Crystal, Symmetry, System, Method, Remark, Vacuum work function [eV]
Ta₂WTiC₄, "I4̄m2, no. 119", "(100)-oriented surface, 4.4-Å-thick slab", r²SCAN+SOC, doubtful, 3.34
YScRhPt, "P4mm, no. 99", "(110)-oriented surface, 9.4-Å-thick slab", LDA, -, 3.86